Calculations on Cu8GeS6 [Pmn21] with r2SCAN meta-GGA yield a c-axis hole effective mass of 1.3 m₀, a hole effective mass along [010] of 1.7 m₀ and a hole mass along the a-axis of 2.9 m₀.

Calculations on CePO4Cl [C2/m] with r2SCAN meta-GGA yield a c-axis hole effective mass of 0.59 m₀.

Calculations on C5H3Br2N [Pnma] with r2SCAN+rVV10 yield a c-axis hole effective mass of 0.87 m₀, a hole effective mass along [010] of 2.9 m₀ and a hole mass along the a-axis of 12 m₀.

With r2SCAN+U, we obtain for CrTmTeO6 [P-31c] a valence-band hole effective mass within the ab plane of 3.9 m₀ and a c-axis hole effective mass of 5.3 m₀.